Computed values

We ran r2SCAN meta-GGA on a neutral Ge-on-W antisite in TaWGe2Si2 (space group P4/mmm) (24-atom cell) and found that its mean radial displacement of the defect's first coordination shell (positive outward) is 0.082 Å and its maximum host-atom displacement is 0.091 Å.
We ran r2SCAN meta-GGA on N_C^{0} (site 2 of 3) in Hf8C4N3 (space group C2/m, monoclinic) (simulation box of 30 atoms) and found that its mean radial displacement of the defect's first coordination shell (positive outward) is 0.013 Å and its maximum host-atom displacement is 0.031 Å.
We ran r2SCAN meta-GGA on a neutral Mo vacancy (next to 4 Mo and 4 W) in W2Mo5 (space group I4/mmm) (35-atom cell) and found that its mean radial displacement of the defect's first coordination shell (positive outward) is -0.019 Å and its maximum host-atom displacement is 0.030 Å.
We ran GGA-PBEsol on V_Th^{0} in K2ThAu2Te4 (space group C2/m, monoclinic) (simulation box of 36 atoms) and found that its mean radial displacement of the defect's first coordination shell (positive outward) is -0.071 Å and its maximum host-atom displacement is 0.329 Å.
When a neutral Zn vacancy (site 1 of 5) in Mg3Zn5S7Se (space group P3m1) (48-atom cell) is calculated with r2SCAN meta-GGA, the mean radial displacement of the defect's first coordination shell (positive outward) is 0.043 Å and the maximum host-atom displacement is 0.089 Å.
When V_P^{0} (site 4 of 5) in In7P5Sb2 (space group P1, triclinic) (simulation box of 28 atoms) is calculated with r2SCAN meta-GGA, the mean radial displacement of the defect's first coordination shell (positive outward) is -0.171 Å and the maximum host-atom displacement is 0.559 Å.
We ran r2SCAN meta-GGA on V_In^{0} (site 2 of 2) in CuIn2Se3Cl (space group P1, triclinic) (simulation box of 35 atoms) and found that its mean radial displacement of the defect's first coordination shell (positive outward) is -0.403 Å and its maximum host-atom displacement is 1.200 Å.
We ran r2SCAN meta-GGA on V_Y^{0} in Y2PdCu3Ga4 (space group P-4m2, tetragonal) (simulation box of 30 atoms) and found that its mean radial displacement of the defect's first coordination shell (positive outward) is -0.012 Å and its maximum host-atom displacement is 0.089 Å.
We ran r2SCAN meta-GGA on a neutral O vacancy (6-fold site) in Mg6SiO8 (space group Fm-3m) (60-atom cell) and found that its mean radial displacement of the defect's first coordination shell (positive outward) is 0.004 Å and its maximum host-atom displacement is 0.007 Å.
We ran r2SCAN meta-GGA on V_Sb^{0} (4-fold site) in LaAgSb2 (space group P4/nmm, tetragonal) (simulation box of 32 atoms) and found that its mean radial displacement of the defect's first coordination shell (positive outward) is -0.215 Å and its maximum host-atom displacement is 0.216 Å.
We ran r2SCAN meta-GGA on V_Ge^{0} in Sc4GeS2 (space group P21/m, monoclinic) (simulation box of 28 atoms) and found that its mean radial displacement of the defect's first coordination shell (positive outward) is -0.087 Å and its maximum host-atom displacement is 0.315 Å.
We ran r2SCAN meta-GGA on V_Al^{0} in Ti4Al3 (space group Cmmm, orthorhombic) (simulation box of 28 atoms) and found that its mean radial displacement of the defect's first coordination shell (positive outward) is 0.002 Å and its maximum host-atom displacement is 0.112 Å.
When a neutral Mo vacancy in V3Mo3Sn2 (space group R32) (32-atom cell) is calculated with r2SCAN meta-GGA, the mean radial displacement of the defect's first coordination shell (positive outward) is 0.003 Å and the maximum host-atom displacement is 0.149 Å.
When Zn_Cd^{0} in CdHgZn2S4 (space group Pm, monoclinic) (simulation box of 32 atoms) is calculated with HSE06 hybrid DFT, the mean radial displacement of the defect's first coordination shell (positive outward) is -0.146 Å and the maximum host-atom displacement is 0.155 Å.
We ran r2SCAN meta-GGA on Hg_Li^{0} in LiHg2AlSe4 (space group I-4, tetragonal) (simulation box of 40 atoms) and found that its mean radial displacement of the defect's first coordination shell (positive outward) is 0.142 Å and its maximum host-atom displacement is 0.156 Å.
We ran r2SCAN meta-GGA on a neutral C vacancy (site 4 of 6) in VSiC2 (space group P3m1) (48-atom cell) and found that its mean radial displacement of the defect's first coordination shell (positive outward) is -0.193 Å and its maximum host-atom displacement is 0.481 Å.
When Pd_V^{0} in VPd5Au2 (space group I4/mmm, tetragonal) (simulation box of 32 atoms) is calculated with r2SCAN meta-GGA, the mean radial displacement of the defect's first coordination shell (positive outward) is 0.056 Å and the maximum host-atom displacement is 0.064 Å.
When a neutral Ag-on-Ir antisite in MgIrAgIn (space group F-43m) (32-atom cell) is calculated with r2SCAN meta-GGA, the mean radial displacement of the defect's first coordination shell (positive outward) is 0.067 Å and the maximum host-atom displacement is 0.077 Å.
We ran r2SCAN meta-GGA on V_Ba^{0} in BaAgIn6 (space group P4/mmm, tetragonal) (simulation box of 32 atoms) and found that its mean radial displacement of the defect's first coordination shell (positive outward) is -0.028 Å and its maximum host-atom displacement is 0.078 Å.
When a neutral I vacancy (next to 2 Mg) in Cs2MgI4 (space group I4/mmm) (35-atom cell) is calculated with r2SCAN meta-GGA, the mean radial displacement of the defect's first coordination shell (positive outward) is 0.163 Å and the maximum host-atom displacement is 0.329 Å.
When V_Lu^{0} (site 2 of 2) in CaLu2Po4 (space group P2/m, monoclinic) (simulation box of 28 atoms) is calculated with r2SCAN meta-GGA, the mean radial displacement of the defect's first coordination shell (positive outward) is -0.016 Å and the maximum host-atom displacement is 0.111 Å.
When V_Pt^{0} in Pt2CuZn (space group P4/mmm, tetragonal) (simulation box of 32 atoms) is calculated with r2SCAN meta-GGA, the mean radial displacement of the defect's first coordination shell (positive outward) is -0.052 Å and the maximum host-atom displacement is 0.072 Å.
When V_Cu^{0} in Ir2NiCu2Al3 (space group Cmm2, orthorhombic) (simulation box of 32 atoms) is calculated with r2SCAN meta-GGA, the mean radial displacement of the defect's first coordination shell (positive outward) is -0.041 Å and the maximum host-atom displacement is 0.201 Å.
We ran r2SCAN meta-GGA on Mn_Fe^{0} in MnFeNi2 (space group P4/mmm, tetragonal) (simulation box of 32 atoms) and found that its mean radial displacement of the defect's first coordination shell (positive outward) is 0.018 Å and its maximum host-atom displacement is 0.028 Å.
We ran r2SCAN meta-GGA on V_Pt^{0} in Ba2PtGa (space group R3m, rhombohedral) (simulation box of 28 atoms) and found that its mean radial displacement of the defect's first coordination shell (positive outward) is 0.178 Å and its maximum host-atom displacement is 0.180 Å.
When v_W^{0} in V6WGe (space group Pm-3, cubic) (simulation box of 32 atoms) is calculated with r2SCAN meta-GGA, the mean radial displacement of the defect's first coordination shell (positive outward) is -0.019 Å and the maximum host-atom displacement is 0.041 Å.
We ran r2SCAN meta-GGA on V_La^{0} (20-fold site) in LaPt5Sb (space group P-1, triclinic) (simulation box of 42 atoms) and found that its mean radial displacement of the defect's first coordination shell (positive outward) is -0.053 Å and its maximum host-atom displacement is 0.264 Å.
When Ag_Sn^{0} (5-fold site) in Ba2Ag4Sn3Bi (space group P-4m2, tetragonal) (simulation box of 30 atoms) is calculated with r2SCAN meta-GGA, the mean radial displacement of the defect's first coordination shell (positive outward) is 0.103 Å and the maximum host-atom displacement is 0.228 Å.
We ran r2SCAN meta-GGA on Pd_Au^{0} in Pd9Au2Zn (space group P4/mmm, tetragonal) (simulation box of 24 atoms) and found that its mean radial displacement of the defect's first coordination shell (positive outward) is -0.013 Å and its maximum host-atom displacement is 0.021 Å.
We ran r2SCAN meta-GGA on V_N^{0} (next to 1 Hf and 5 Ti) in HfTi2N3 (space group P4/nmm, tetragonal) (simulation box of 48 atoms) and found that its mean radial displacement of the defect's first coordination shell (positive outward) is 0.061 Å and its maximum host-atom displacement is 0.105 Å.
We ran r2SCAN meta-GGA on a neutral Al-on-Ir antisite in IrCo5Al2 (space group Amm2) (32-atom cell) and found that its mean radial displacement of the defect's first coordination shell (positive outward) is -0.017 Å and its maximum host-atom displacement is 0.114 Å.
We ran r2SCAN meta-GGA on Si_Hf^{0} in hafnium silicate (space group I41/amd, tetragonal) (simulation box of 36 atoms) and found that its mean radial displacement of the defect's first coordination shell (positive outward) is -0.046 Å and its maximum host-atom displacement is 0.412 Å.